Formula	Case	Functional	Remark	Result
amorphous In-Ga-Zn-O (In:Ga:Zn = 2:1:3)	Zn atom (bonded to 4 O; 3.62 Å from the defect) at an O vacancy holding one H (charge -1; as H on metal; the missing O was bonded to 2 In and 2 Zn; nearest metals Zn at 1.8 Å, Zn at 1.9 Å, In at 2.4 Å, In at 3.1 Å and Zn at 3.5 Å)	r²SCAN	not checked against measurements; a learned potential made the glass; the structure isn't a minimum in HSE06; it may ionize in a larger cell; metals trap two of the electrons, and in HSE06 such forms are almost never as stable as charge +1; without the cell's charged background, about 0.2 eV higher per unit of positive charge; with the core hole its sign may differ	initial-state Zn 1s binding-energy shift (relative to its element's mean in the defect-free film) -0.22 eV; initial-state Zn 1s binding-energy shift (relative to the same atom without the defect) 0.15 eV
a-GaZnO (Ga:Zn = 1:1)	Zn atom (bonded to 4 O; 3.60 Å from the defect) at interstitial H (charge -1; as a hydroxyl; nearest metals Zn at 2.4 Å, Ga at 2.5 Å, Ga at 2.6 Å, Zn at 2.6 Å and Ga at 2.9 Å)	LAK on r2SCAN geometries	such values missed their lab check; a learned potential made the glass; metals trap two of the electrons	quadrupole coupling C_Q of ⁶⁷Zn -16.4 MHz
reactant complex of the gas-phase abstraction Ir(acac)3 + OH → Ir(CH3C(O)CHC(CH2)O)(acac)2 + H2O	doublet; acac: acetylacetonate	PBE0-D3(BJ)//ωB97X-D3(BJ)	not checked against measurements	enthalpy at 298 K relative to the separated reactants -44.7 kJ/mol
amorphous In-Ga-Zn-O (In:Ga:Zn = 2:3:1)	Zn atom (bonded to 4 O; 3.28 Å from the defect) at interstitial H (charge -1; as H on metal; nearest metals Ga at 1.7 Å, In at 1.9 Å, Ga at 2.8 Å, Ga at 3.0 Å and Ga at 3.0 Å)	r²SCAN	such values missed their lab check; a learned potential made the glass; usually not the lowest form at this charge; the sign means little, as η is near 1	quadrupole coupling C_Q of ⁶⁷Zn 20.0 MHz; field-gradient asymmetry η 0.96
cubic GaAs	Ga-site B complexed with the As vacancy, charge 0, spin 1/2, about Cs symmetry, nucleus: Ga with 4 As at 2.44 to 2.49 Å, 3.9 Å from the atom with the most spin, mean of 2 alike	PBEsol on HSE06 geometries	this charge is never the stable one; the isotropic part lacks core polarization	isotropic ⁶⁹Ga hyperfine coupling a 68.7 MHz; axial ⁶⁹Ga hyperfine coupling b (A∥ = a + 2b) 1.24 MHz
a-InGaO (In:Ga = 1:5)	Ga atom (bonded to 5 O; 3.69 Å from the defect) at an O vacancy (charge +2; the missing O was bonded to 3 Ga; nearest metals Ga at 1.8 Å, Ga at 1.9 Å, Ga at 3.3 Å, Ga at 3.5 Å and Ga at 3.6 Å)	LAK on r2SCAN geometries	such values missed their lab check; a learned potential made the glass; includes a lasting rearrangement of the glass	quadrupole coupling C_Q of ⁷¹Ga 21.8 MHz
cluster of 2 Ag atoms on bare CoSi₂(111) ending in Si-Co-Si	most stable horizontal arrangement	r2SCAN+rVV10	-	shortest Ag-Ag distance within the cluster 2.80 Å; shortest distance to a surface Si atom 2.53 Å; net Bader charge on the cluster 0.10 e; net Hirshfeld spin moment on the cluster 0.0 μB; adhesion energy against the free cluster frozen in this shape (positive if bound) 4.68 eV
Si(110):F with one F per top Si	etch step (*Si)SiF3 + Br(g) → *Si• + SiBrF3(g) (Br• breaking the last Si-Si back bond; once the site has reacted with 2 F2), simulation cell with a 1.25 nm² cross-section parallel to the surface	transition-state theory on HSE06-D3(BJ)//r2SCAN+rVV10	this method missed its lab check on barriers; a lower path may exist; semilocal DFT tends to lower or remove radicals' barriers	log10 of the rate constant of crossing the barrier in s⁻¹ (from the adsorbed state, 25 °C) 0.6; log10 of the rate constant of crossing the barrier in s⁻¹ (from the adsorbed state, 250 °C) 5.6
a-GaZnO (Ga:Zn = 5:1)	Ga atom (bonded to 4 O; 2.81 Å from the defect) at an O vacancy holding one H (charge +1; as H on metal; the missing O was bonded to 2 Ga and 1 Zn; nearest metals Ga at 1.6 Å, Zn at 2.3 Å, Ga at 2.8 Å, Ga at 2.8 Å and Ga at 3.2 Å)	r²SCAN	not checked against measurements; a learned potential made the glass; without the cell's charged background, about 0.2 eV higher per unit of positive charge; with the core hole its sign may differ	initial-state Ga 1s binding-energy shift (relative to its element's mean in the defect-free film) 0.60 eV; initial-state Ga 1s binding-energy shift (relative to the same atom without the defect) 0.55 eV
interfacial Pd at coincident Ru(0001)/low-quartz SiO₂(0001) (O-terminated)	site of lowest segregation energy, one solute atom per 0.82 nm², near-coincidence match of 13:4 surface cells, in-plane rotation 13.9°, misfit accommodated by straining SiO₂ -0.9% and -0.9%	r²SCAN	an idealized interface, with no sites tried inside the SiO2	shortest Pd-Ru distance from the solute 2.66 Å; shortest Pd-O distance from the solute 2.74 Å; shortest Pd-Si distance from the solute 3.55 Å; Bader charge of the Pd solute -0.08 e; Voronoi volume of the Pd solute 15.6 Å³
Ge(100)-2×1 with the dangling bond of every dimer atom saturated by one H	etch step (*Ge)2(*GeH)Ge(OH) + H2O(g) → (*Ge)(*GeH)Ge(OH)2 + *GeH (H2O breaking the Ge-Ge back bond), computational cell spanning 1.28 nm² in the surface plane	transition-state theory on RPBE//r2SCAN+rVV10	r2SCAN+rVV10 missed its lab check on barriers	log10 of the rate of crossing the barrier in s⁻¹ (from the gas at 1 Torr, per free site, 25 °C) -24.7; log10 of the rate of crossing the barrier in s⁻¹ (from the gas at 1 Torr, per free site, 250 °C) -13.5; log10 of the rate of crossing the barrier in s⁻¹ (from the gas at 1 Torr, per free site, 600 °C) -7.4
the gas-phase protolysis WO(CH3O)Cl3 + CH3OH → WO(CH3O)2Cl2 + HCl	-	CCSD(T)//ωB97X-D3(BJ)	the same calculation in ωB97M-V missed its lab check on activation energies; its basis overbinds saddles with such heavy atoms, so the barrier is probably too low	activation enthalpy at 298 K (from separated reactants, singlet path) -14.4 kJ/mol
amorphous Si3N4 with 4.3 NH2 and 4.3 NH per nm²	reaction NH2* + H2O2 → OOH* + NH3 (surface group's replacement), calculated in a cell of 1.16 square nanometers	transition-state theory on r2SCAN+rVV10	not checked against measurements; its edge-sharing tetrahedra may be unusually reactive; one patch of a glass that a learned potential made	log10 of the rate of crossing the barrier in s⁻¹ (from the gas at 1 Torr, per free site, 200 °C) -1.6; log10 of the rate of crossing the barrier in s⁻¹ (from the gas at 1 Torr, per free site, 300 °C) -1.3; log10 of the rate of crossing the barrier in s⁻¹ (from the gas at 1 Torr, per free site, 400 °C) -1.1; log10 of the rate constant of crossing the barrier in s⁻¹ (from the adsorbed state, 100 °C) -3.7; log10 of the rate constant of crossing the barrier in s⁻¹ (from the adsorbed state, 200 °C) -0.5; log10 of the rate constant of crossing the barrier in s⁻¹ (from the adsorbed state, 300 °C) 1.7
Rh(hfac)(CO)2 adsorbed on Rh(211) precovered with 5.6 Al per nm²	1.78 nm² cell, hfac: hexafluoroacetylacetonate	RPBE//rev-vdW-DF2	the same calculation in rev-vdW-DF2 missed its lab check on clean surfaces; it may split as it lands	adsorption energy (negative if bound) -2.78 eV
InGaZnO₄ (amorphous, surface OH: 6.9 nm⁻²)	band of the rock of CH3 bonded to C (mixed with the rock of CH2 bonded to C and N; the higher in wavenumber of 2 such; one mode per cell) at the reacting site before the step O-SiH2(NEt2)* + H2O → O-SiH2(OH)* + HNEt2 (earlier: SiH2(NEt2)2 binds at O-H and loses NEt2 as HNEt2), cell covering 1.2 square nanometres	PBEsol	not checked against measurements; one small patch, and a learned potential made the glass	infrared intensity (per cell, field normal to the surface) 1.0 km/mol
hydroxylated (001) face of anatase-phase TiO₂ bearing 4.7 terminal OH groups per square nanometer	F atom (bonded to Mo, and to Ti of the surface; F-Mo 2.06 Å, F-surface Ti 2.07 Å) of intact adsorbed MoF6, adsorption density 0.78 nm⁻²	r2SCAN ΔSCF on r2SCAN+rVV10 geometries	its lab check passed, but had no case like this; the real surface's full reconstruction is left out; at best metastable, as a reacted form is lower	core-level F 1s binding energy (from the vacuum level of the adsorbate-free surface, calibrated to one measured line) 690.59 eV
Q³ α-cristobalite SiO₂(101) surface (4.9 SiOH nm⁻²)	band of the O-H stretch of hydrogen-bonded OH bonded to Si (2 modes per cell) at the reacting site after the step O-MoCl4* + N2H4 → O-MoCl3(NHNH2)* + HCl (earlier: MoCl5 binds at O-H and loses Cl as HCl), cell covering 1.6 square nanometres	r2SCAN+rVV10	such values missed their lab check in r2SCAN+rVV10; the product may have lower forms	harmonic wavenumber (intensity-weighted mean) 3583 cm-1; harmonic wavenumber with D in place of H 2612 cm-1
a parallel bilayer of GaSe-type InS in AbbA BccB stacking	sites lettered from the bottom, anions in capitals	HSE06 on r2SCAN+rVV10 geometries	not checked against measurements	calculated band gap 2.3 eV
gaseous SiCpCl	name: chloro(cyclopentadienyl)silicon	binary-encounter-Bethe (BEB) theory on G0W0 levels//ωB97X-D3(BJ)	this method missed its lab check	peak total electron-impact ionization cross section 19.0 Å²
tetragonal phase of HfO₂ (space group P42/nmc) with Y substituting 12.5% of cation sites, charge-compensating vacancies on 3.12% of O sites, and the dopants grouped together on neighbouring sites	no external stress, supercell composition Hf₂₈Y₄O₆₂	HSE06 on r2SCAN+rVV10 geometries	not checked against measurements	highest filled level relative to the polar Pca21 phase's (aligned at the anions) 0.03 eV; lowest empty level relative to the polar Pca21 phase's (aligned at the anions) 0.39 eV
reaction Al(CH3CH(CH2)CH3)3I* + ZrI3* → Al(CH3CH(CH2)CH3)2I* + Zr(CH3CH(CH2)CH3)I3* on Al-terminated D023-ZrAl3(110)	-	harmonic transition-state theory on rev-vdW-DF2	this method missed its lab check on barriers	log10 of the backward rate constant in s⁻¹ (300 °C, per site at unit coverages) -2.1
amorphous-phase Ga₂O₃	O atom (bonded to 3 Ga; 3.09 Å from the defect) at an O vacancy (charge +2; the missing O was bonded to 4 Ga; nearest metals Ga at 2.1 Å, Ga at 2.1 Å, Ga at 2.3 Å, Ga at 2.4 Å and Ga at 3.1 Å)	HSE06 on r2SCAN geometries	such values missed their lab check; a learned potential made the glass	quadrupole coupling C_Q of ¹⁷O 7.06 MHz
SiH₂N(CH₃)₂_ad → N(CH₃)₂_ad + SiH₂_ad on NiSi(010) (Ni/Si-term., b < a < c)	-	rev-vdW-DF2	not checked against measurements	reaction energy (each species adsorbed separately) -0.11 eV
Ti(CH₃)Cl₃ + N₂H₄ → Ti(NH₂NH)(CH₃)Cl₂ + HCl (gas-phase protonolysis)	-	transition-state theory with Eckart tunneling on PBE0-D3(BJ)//ωB97X-D3(BJ)	the same calculation in ωB97M-V missed its lab check on rates	log10 of the rate constant in cm³ molecule⁻¹ s⁻¹ (100 °C, high-pressure limit) -14.1; log10 of the rate constant in cm³ molecule⁻¹ s⁻¹ (200 °C, high-pressure limit) -14.1; log10 of the rate constant in cm³ molecule⁻¹ s⁻¹ (300 °C, high-pressure limit) -14.2; log10 of the rate constant in cm³ molecule⁻¹ s⁻¹ (400 °C, high-pressure limit) -14.2